Q: What does hybrid DFT (HSE06) give for MgNbFeCo [P4/mmm] (2 + 2 superlattice)?
A: The computed bandgap energy is 0.00 eV.